an intermediate of the gas-phase ligand exchange SnCl2 + AlH3 → SnHCl + AlH2Cl, singlet, with both the old and the new bonds | ωB97X-D3(BJ) | Al-Cl distance (bond that the reaction forms) 2.27 Å | Al-Cl Mayer bond order (bond that the reaction forms) 0.68
Ga-substituted Al0.83Sc0.17N in the layered hexagonal phase, kept flat, with Ga at 16.7% cation-site occupancy, fully relaxed, single Al32Sc8Ga8N48 SQS | DFT (PBEsol) (remark: the same calculation in HSE06 missed its lab check) | theoretical band gap (counting any defect levels) 2.2 eV
rutile TiO2 with 1 Ti replaced by Al and 1 by Ta in a supercell of 8 formula units, lowest-energy configuration found, (110) film under 0% biaxial strain, space group Cm, ideal rutile axes with a ≤ b, single domain at 0 K and constant strain | r²SCAN+rVV10 with PBEsol's Born charges and ε∞ (remark: this method missed its lab check; for one orientation of the dopants; seems to include a switch that may be irreversible; the cell is polar, so this may be a frozen ferroelectric's response; r2SCAN+rVV10 missed a lab check of how strain shifts anatase's soft mode; undoped rutile TiO2 comes out much too soft) | polarization induced by 1 MV/cm (normal to the film, in the softer sense) 22.84 μC/cm² | energy density stored at 1 MV/cm (normal to the film, in the softer sense) 6.74 J/cm³
monoclinic hafnium dioxide [#14], N in an interstitial position (N_i), total spin moment of 1 μB in the +2 charge state and 0 μB in the +1 charge state | HISS (remark: other motions may carry the capture; such barriers missed their lab check, and real ones can be far lower) | Marcus capture barrier (electron capture at charge +2) 0.42 eV
a-InGaZnO4 obtained at a quenching rate of 270 K ps⁻¹, O atom (of a hydroxyl; neighbours Zn at 2.08 Å (which has 5 O), Zn at 2.11 Å (4 O), In at 2.19 Å (5 O); H at 0.975 Å; 0.98 Å from the defect) at interstitial H (charge +1; as a hydroxyl; nearest metals Zn at 2.5 Å, Zn at 2.5 Å, In at 2.7 Å, Ga at 3.0 Å and Ga at 3.0 Å), broadening = 1 eV, energy calibrated to expt. ZnO peak | r²SCAN with half a core hole (remark: such values missed their lab check; a learned potential made the glass) | onset of the O K-edge absorption (where the cross-section reaches 0.25 Mb) 533.73 eV | centroid of the O K-edge absorption (over 528 to 548 eV) 540.01 eV | peak energy of the O K-edge absorption (1st of 3 peaks) 537.1 eV | peak energy of the O K-edge absorption (2nd of 3 peaks) 539.4 eV | peak energy of the O K-edge absorption (3rd of 3 peaks) 542.3 eV
amorphous phase of In-Ga-Zn-O with 2:1:1 cation stoichiometry, Ga atom (bonded to 5 O at 1.90 to 2.00 Å), quenched sample no. 6, free of defects | HSE06 on r²SCAN geometries (remark: such values missed their lab check; a learned potential made the glass) | quadrupole coupling C_Q of ⁷¹Ga 17.5 MHz
6-cation-layer unsupported (112) slab of anatase TiO2 (space group I41/amd), with 3 adsorbed H2O per face in a 29 Å² surface unit cell | HSE06 on r²SCAN+rVV10 geometries (remark: this method missed its lab check; some molecules are loosely bound and turn easily; sensitive to the arrangement of H; the k-mesh can miss a band edge) | ionisation energy (from the bulk band edge, mean of both faces) 7.83 eV
CH2NCH(ads) on IrAl(110) with Al/Ir termination | rev-vdW-DF2 | shortest bond from adsorbate C to surface Ir 2.14 Å | shortest bond from adsorbate C to surface Al 2.52 Å | shortest bond from adsorbate N to surface Al 1.95 Å | longest C-H bond length within the adsorbate 1.10 Å | longest C-N bond length within the adsorbate 1.42 Å
Si2H6 adsorbed on 4H-SiC(0001), with one OH on each top Si atom, coverage 1.02 per nm², intact | r²SCAN+rVV10 (remark: not checked against measurements; an idealized termination) | adsorption energy (negative if bound) -0.29 eV
the gas-phase dissociative electron attachment e⁻ + SnH(OMe) → Sn(OMe)⁻ + H | PBE0-D3(BJ)//ωB97X-D3(BJ) (remark: not checked against measurements) | thermochemical threshold energy at 0 K 1.58 eV
the reaction RhCl(CO)2* → Rh(CO)2* + Cl* on Rh(111) precovered with 6.0 NH per nm², 1.01 nm² cell | optB88-vdW//rev-vdW-DF2 (remark: the same calculation in rev-vdW-DF2 missed its lab check on clean surfaces' barriers; the barrier may be too high, as the path starts above the reactants' lowest state; the saddle has no imaginary mode on a rigid slab) | energy of the transition state relative to the gas-phase reactant -2.52 eV | energy of the transition state less that on the clean surface, both relative to the gas 0.78 eV
V_O near the a-HfO2/a-InGaZnO4 interface, 6.4 Å from interface 1 in a-InGaZnO4, coordinated by 1 Ga, 2 In and 1 Zn | DFT (r2SCAN) (remark: one site in one model; one charge is only metastable; the defect moves or rebonds away from this site; not converged with the cell's size; a lower structure may be missing; the same calculation in HSE06 missed its lab check) | transition level above valence band of amorphous InGaZnO4 (+2/+1) 3.61 eV
cyclo[CH(SiCl3)CHCHCHCH]* ⟶ (Cp)* + SiCl3* on NiSi(111) with mixed Ni/Si termination | optB88-vdW//rev-vdW-DF2 (remark: the same calculation in rev-vdW-DF2 missed its lab check) | activation barrier from the adsorbed reactant 1.28 eV | energy of the transition state relative to the gas-phase reactant -0.62 eV
gaseous SiMeI2, name: diiodo(methyl)silicon | ωB97X-D3(BJ) | Si-C distance 1.871 Å | Si-I distance (center to ligand) 2.422 Å | C-Si-I angle 109 degrees | I-Si-I angle 110 degrees
reaction Ir(CH2CHCHCH2)(Cp)* + O* → Ir(cyclo[CCHCHCHCH])(CH2CHCHCH2)* + OH* on Ir(211) | harmonic transition-state theory on optB88-vdW//rev-vdW-DF2 (remark: the same calculation in rev-vdW-DF2 missed its lab check on barriers; the barrier may be far too high, as the path may not begin at the reactant's lowest pose) | log10 of the forward rate constant in s⁻¹ (200 °C, per site at unit coverages) 0.4 | log10 of the forward rate constant in s⁻¹ (300 °C, per site at unit coverages) 2.6 | log10 of the forward rate constant in s⁻¹ (400 °C, per site at unit coverages) 4.2 | log10 of the backward rate constant in s⁻¹ (300 °C, per site at unit coverages) -11.2
gas-phase reaction Al(CH3CH2CH2CH2)(CH3)2 → AlH(CH3)2 + CH3CH2CHCH2 | ωB97M-V//PBE0-D3(BJ) (remark: this method missed its lab check) | reaction enthalpy at 298 K 118.3 kJ/mol
titanium aluminide [#123], P in an interstitial position (P_i), p(P2) = 1 bar, compound formation neglected | PBEsol on rescaled r²SCAN geometries (remark: not checked against measurements; run without spin, though r2SCAN would give the crystal moments; beyond the dilute limit, so only a formal value) | log10 of the solubility in P atoms per host atom (100 °C) 0.2
amorphous ternary oxide containing indium and zinc in a mole ratio of 1 to 3, H on metal at an O vacancy holding two H (charge 0) | LAK on r²SCAN geometries (remark: such values missed their lab check, which had only other elements; a learned potential made the glass; some sites include a lasting rearrangement of the glass) | size of the quadrupole coupling C_Q of ²H (mean over 8 sites) 0.067 MHz | size of the quadrupole coupling C_Q of ²H (lowest of 8 sites) 0.052 MHz | size of the quadrupole coupling C_Q of ²H (highest of 8 sites) 0.078 MHz | scatter (1σ) of the size of the quadrupole coupling C_Q of ²H (over 8 sites) 0.011 MHz | size of the quadrupole coupling C_Q of ²H (mean over the 3 sites where it's bonded to 1 In and 1 Zn) 0.070 MHz | size of the quadrupole coupling C_Q of ²H (mean over the 3 sites where it's bonded to 2 Zn) 0.068 MHz
formation of SiF2(NHSiH3)(OP(O)(OH)2) and SiH3(NH2) from SiF2(NHSiH3)2 and H3PO4 in water, 1 M undissociated species in pure water, implicit solvent only | PBE0-D3(BJ)/SMD//B3LYP-D4 (remark: checked against only a few measurements) | Gibbs energy of reaction at 25 °C -15.4 kJ/mol
reactant-complex minimum on the gas-phase potential energy surface for the oxidative addition Ru(CO)3 + CH3OH → RuH(CH3O)(CO)3, spin multiplicity 1 | r²SCAN-D4//ωB97X-D3(BJ) (remark: not checked against measurements) | enthalpy at 298 K relative to the separated reactants -115.1 kJ/mol
gas-phase reaction SiCl2(OiPr)2 → SiCl(OiPr)2 + Cl | PBE0-D3(BJ) | bond dissociation enthalpy at 298 K 474.3 kJ/mol | reaction entropy at 298 K and 1 bar 156 J/(mol K)
Cu2O(100) with 5.6 bridging OH per nm² (a model of copper's native oxide), reaction O-H* + Ru(C6H6)(chd) → O-Ru(C6H6)(chd·H)* (Ru(C6H6)(chd) = (benzene)(1,3-cyclohexadiene)ruthenium), 1.43 nm² cell | r²SCAN+rVV10 | length of the new H-C bond in the product 1.10 Å | length of the new Ru-O bond in the product 2.14 Å
β-ZrSi [Cmcm] | PBEsol + Boltzmann transport (remark: the same calculation in r2SCAN missed its lab check) | electron mean free path at 295 K, as ρλ over the phonon-limited resistivity (along a) 19.6 nm | electron mean free path at 295 K, as ρλ over the phonon-limited resistivity (along b) 18.0 nm | electron mean free path at 295 K, as ρλ over the phonon-limited resistivity (along c) 20.4 nm | current-weighted electron mean free path at 295 K (along a) 21.8 nm | current-weighted electron mean free path at 295 K (along b) 19.2 nm | current-weighted electron mean free path at 295 K (along c) 22.0 nm
YAl3N4 [Cm], Ru on Al's site, an ordered alloy, on the 2a site with 4 N neighbours at a mean 1.95 Å | r²SCAN with HSE06 band edges (remark: less sure for a partly filled d or f shell; an unsure finite-size correction; the host's gap may be too narrow) | transition level above valence band (+3/+2) 0.49 eV | transition level below conduction band (+3/+2) 3.22 eV
*AlBr2 → *AlBr + *Br on the Al/Sc-terminated Al3Sc(111) facet | RPBE//rev-vdW-DF2 | activation barrier from the adsorbed reactant 0.10 eV
(111) face of silicon capped with hydrogen atoms, reaction SiCl2(g) + H* → SiHCl2* (insertion in a surface bond) at a surface Si atom, A = 1.15 nm² per surface cell | HSE06-D3(BJ)//r²SCAN+rVV10 (remark: not checked against measurements) | adsorption energy before reaction (negative if bound) -0.56 eV | reaction energy (from the separated reactants to the product) -2.10 eV
substitutional hydrogen on an oxygen site, H_O, in amorphous indium gallium zinc oxide (In:Ga:Zn = 1:1:4), charge state +1, H–Ga bonds 1.84 and 1.87 Å, H–Zn bond 2.01 Å, shortest H–O distance 2.80 Å | DFT (r2SCAN) (remark: a learned potential made the glass; this method's wavenumbers just missed their lab check) | highest harmonic wavenumber of H 1087 cm-1 | Bader charge of H -0.50 e
gas-phase dissociation BMe2(NEt2) → BMe(NEt2) + CH3 | ωB97M-V//ωB97X-D3(BJ) (remark: not checked against measurements) | bond dissociation energy at 0 K 4.46 eV
bare Ta(110) versus amorphous SiO2 with 4.1 OH per nm², initial uptake of HfCl4 with no inhibitor, precursor at 10 Pa | transition-state theory on r²SCAN+rVV10 (no better than guessing on published processes) (remark: this method missed its lab check on sticking probabilities; first steps on ideal surfaces, not a film's selectivity; one patch of a glass that a learned potential made; the slab has a lower form; this approach missed its lab check on selectivity; uptake on Ta(110) may be too high) | log10 of the uptake rate on Ta(110) over that on SiO2 (150 °C) 0.0 | log10 of the uptake rate on Ta(110) over that on SiO2 (250 °C) 0.0 | log10 of the uptake rate on Ta(110) over that on SiO2 (350 °C) 0.0
the gas-phase dissociative ionization e⁻ + PtMe2(cod) → PtMe(cod)⁺ + CH3 + 2 e⁻, cod: 1,5-cyclooctadiene | ωB97M-V//ωB97X-D3(BJ) (remark: not checked against measurements) | thermochemical threshold energy at 0 K 8.96 eV
the reaction Ni(iPr-dad)2* → Ni(CH3CH(CH3)NCHCNCH(CH3)CH3)(iPr-dad)* + H* on Si-terminated NiSi2(111), iPr-dad: 1,4-diisopropyl-1,4-diazabutadiene | rev-vdW-DF2 (remark: this method puts whole depositions too far uphill) | reaction energy (each species adsorbed separately) -2.12 eV
reaction Mo(N(CH3)2)3(NH2)* → Mo(HN(CH3)2)(N(CH3)2)2(NH)* on Mo/N-terminated β-Mo2N(001) | optB88-vdW//rev-vdW-DF2 (remark: this method puts whole depositions too far uphill) | reaction energy (each species adsorbed separately) 0.04 eV